## As (arsenic) (R-3m, No. 166)
r²SCAN results
density of states within about 0.2 eV of the Fermi level: 0.392 states/eV per atom
mean Fermi velocity: 16.56 10⁵ m/s

## HfMoP<sub>2</sub> (Imm2, No. 44), -2.4% [001] uniaxial strain
SCAN results
remark: doubtful
density of states within about 0.2 eV of the Fermi level: 0.151 states/eV per atom

## bcc Fe (Im-3m), -3.6% uniaxial strain along [001]
WC results
density of states within about 0.2 eV of the Fermi level: 0.963 states/eV per atom
mean Fermi velocity: 4.201 10⁵ m/s
spin polarisation near the Fermi level: 40.47 %
largest spin moment on one atom: 2.081 μB
experiment: unstrained Fe (Im-3m): ordered moment 2.18 μB (for Fe, spin moment, 3d plus 4s, neutron diffraction)

## NbWS<sub>2</sub>Se<sub>2</sub>, atomically thin sheet, uniaxial strain ε<sub>xx</sub> = -0.5%, x ∥ shortest lattice vector
PBE results
density of states within about 0.2 eV of the Fermi level: 0.504 states/eV per atom